Compound, Space group, Theory, Result
CaMg2Si3, "P6/mmm, hexagonal", PBEsol, atomic volume 19.5 Å^3/atom
wolframite-type ScTaO4, -, GW (G₀W₀@r2SCAN), computed band gap 6.29 eV
HfTiCF2, "P3m1, trigonal", r2SCAN+rVV10, crystal density 7.66 g/cm3; E_hull (compound itself excluded from the hull) 126 meV per atom; cohesive energy per atom 6.62 eV per atom; electronic density of states at the Fermi level N(EF) 0.32 per eV per atom
Pd3Hg2, I4/mmm, r2SCAN+rVV10, magnetic moment 0.00 Bohr magnetons per atom
NaTe2O6, "P2, monoclinic", r2SCAN, ΔEf -1.19 eV per atom
BeAlF5, C2/c, r2SCAN+rVV10, atomic volume 10.4 Å^3/atom
calcite-type CdCO3, -, HSE06, computed band gap 4.67 eV
Li3PdH3, "P4/mmm, tetragonal", r2SCAN, crystal density 3.29 g/cm3; E_hull (compound itself excluded from the hull) 8 meV per atom; cohesive energy per atom 2.72 eV per atom; electronic density of states at the Fermi level N(EF) 0.05 per eV per atom